Calculated properties

PBEsol on HSE06 geometries predicts that a nearest-neighbor As_N–Fe_Ga pair in wurtzite gallium mononitride (charge -1, spin 2, about C1 symmetry, nucleus: Ga with 4 N at 1.90 to 1.96 Å, 3.23 Å from the atom with the most spin) has a CQ(⁶⁹Ga) of -11.9 MHz and a spin density integrated over the atom's Voronoi cell of 0.011 electrons.